Calculated properties

Compound, Symmetry, Case, Method, Remark, Result
O2 adsorbed on the (111) surface of iridium precovered with 1.9 hfac per nm², -, "1.61 nm² cell, hfac: hexafluoroacetylacetonate", RPBE//rev-vdW-DF2, the same calculation in rev-vdW-DF2 missed its lab check on clean surfaces; the clean surface's cell may differ in width, change in adsorption energy from the clean surface (positive if weaker) 0.34 eV
PtAl2, Fm-3m, "free-standing 1.46 nm thick (110) film, 7 atomic layers, 300 K, current along [1-10]", r²SCAN, not checked against measurements, ballistic conductance per width 13.0 G₀/nm; ballistic conductance per cross-sectional area 0.692 ×10¹⁵ S/m²; ratio to the bulk's ballistic conductance per area 0.777; ratio to the bulk's conductivity (at the same constant relaxation time) 0.593
one Se atom on freestanding h-BN monolayer with a 4-atom nanopore (one N and its 3 nearest neighbours missing), -, -, rev-vdW-DF2 on r²SCAN+rVV10 geometries, "r2SCAN+rVV10 missed the one such barrier measured; bonds of the sheet break open; the top is no saddle, but the path's highest minimum; only between two bound sites, not for getting free; leaving the opening costs more; partly strain, at r2SCAN+rVV10's lattice constant", barrier to pass through the sheet from where it lands 0.00 eV; barrier to pass through the sheet from its deepest site 0.06 eV
(10-10) face of beta-Si3N4 bearing 4.5 NH2 and 4.5 NH species per square nanometre, -, "O atom (in O2; bonded to O, and to Si of the surface; accepting an H bond from N) of reacted O3 (split into H2NO (with NH2 from the slab, with no bond to the surface) and O2 (on Si)), adsorbate coverage of 0.76 per nm²", PBEsol ΔSCF on r²SCAN+rVV10 geometries, "its lab check passed, but had no case like this; other products may be lower; less sure, as electrons probably drifted into a level that the hole pulls down", "core-level O 1s binding energy (from the vacuum level of the adsorbate-free surface, calibrated to one measured line) 536.99 eV"
amorphous gallium-zinc oxide (1:1 Ga:Zn), -, "Ga atom (bonded to 4 O at 1.80 to 1.86 Å), non-defective cell, melt-quench realization 6", r²SCAN with semicore states, such values missed their lab check; a learned potential made the glass, quadrupole coupling C_Q of ⁷¹Ga -11.2 MHz
amorphous gallium-zinc oxide (2:1 Ga:Zn), -, "Ga atom (bonded to 4 O; 3.54 Å from the defect) at interstitial H (charge -1; as a hydroxyl; nearest metals Zn at 2.4 Å, Ga at 2.4 Å, Ga at 2.4 Å, Zn at 2.5 Å and Ga at 2.6 Å)", r²SCAN, "such values missed their lab check; a learned potential made the glass; metals trap two of the electrons; includes a lasting rearrangement of the glass; the sign means little, as η is near 1", quadrupole coupling C_Q of ⁷¹Ga 13.9 MHz; field-gradient asymmetry η 0.91
aqueous-phase hydrolysis of the Si-Ge linkage by water in the SiH2(GeH3)-GeH3 cluster representing SiGe, -, "1 extra explicit H2O, pure water, direct path, no adduct", DLPNO-CCSD(T)/CBS//B3LYP-D4 plus ωB97M-V/SMD solvation, this method missed its lab check; ωB97M-V's barriers for Ge and SiGe are far above those from measured etch rates, "Gibbs energy barrier at 25 °C (largest rise from the reactants or any minimum reached first) 153.9 kJ/mol; log10 of the Eyring rate per bond in s⁻¹ (25 °C, in pure water) -14.2"
hexagonal La2O3(0001) hydroxylated to 10.0 OH/nm², -, "reaction O-H* + ZrCp(NMe2)3 → O-Zr(C5H5)(NMe2)2* + HNMe2 (first ligand exchange), periodic surface cell, 1.20 nm²", RPBE//r²SCAN+rVV10, "r2SCAN+rVV10 missed its lab check on barriers; the path ends above the lowest product, and the step's own rise may be far lower", "overall barrier (largest rise from any state to a later one, desorption included) 1.35 eV"
amorphous indium-gallium oxide (1:1 In:Ga), -, "H atom (neighbours Ga at 1.55 Å (which has 3 O), In at 1.95 Å (6 O); nearest O at 2.33 and 2.38 Å) at an O vacancy with one H 3.1 Å away (charge 0; as H on metal; the missing O was bonded to 1 In and 2 Ga; the metals nearest to the vacant site are Ga at 1.9 Å, Ga at 2.2 Å, In at 2.2 Å, Ga at 2.6 Å and Ga at 3.5 Å)", LAK on r²SCAN geometries, a learned potential made the glass; it may ionize in a larger cell; this form is never the stable one in HSE06, net s spin on the atom (in its PAW sphere) 0.002 electrons
a-SiO2 with OH coverage of 4.1 nm⁻², -, "N atom (in C6H18N3Sn; bonded to 2 C and Sn; one of 3 alike) of the adsorbed product of the step O-H* + Sn(NMe2)4 → O-Sn(NMe2)3* + HNMe2, adsorbate coverage of 0.69 per nm²", HSE06 ΔSCF on r²SCAN+rVV10 geometries, "its lab check passed, but had no case like this; one small patch, and a learned potential made the glass; the surface is metastable, as it has a lower form; the product may have lower forms", "core-level N 1s binding energy (from the vacuum level of the adsorbate-free surface, calibrated to one measured line) 404.04 eV"
Zr adatom on Rh(100), -, -, GGA-PBEsol, the same calculation in r2SCAN+rVV10 missed its lab check on barriers, hopping diffusion barrier in the easiest direction 0.809 eV
AlN, P63mc, "ordered alloy with B on 1 of 8 Al sites, wurtzite structure, neutral Al7BN8 cell of symmetry P3m1, in tension along [0001], other stresses relaxed", GGA-PBEsol, "not checked against measurements; the structure may change to another form before the highest stress; earlier instabilities weren't tested; the guest probably rearranges at a first, lower peak", "ideal tensile strength (a later, higher peak of the true stress) 33.2 GPa"